Computed values

Q: What does DFT-HSE06 give for Cr replacing Al in wurtzite aluminum nitride (charge 0, spin 3/2, about Cs symmetry, nucleus: Al with 4 N at 1.88 to 1.90 Å, 3.03 Å from the atom with the most spin, mean of 2 alike)?
A: The quadrupole coupling eQVzz/h of ²⁷Al is 1.87 MHz, the field-gradient asymmetry η is 0.87, the net spin on the atom (in its Voronoi cell) is 0.004 electrons, the net s spin on the atom (in its PAW sphere) is 0.001 electrons, the net p spin on the atom (in its PAW sphere) is 0.001 electrons and the net d spin on the atom (in its PAW sphere) is 0.001 electrons.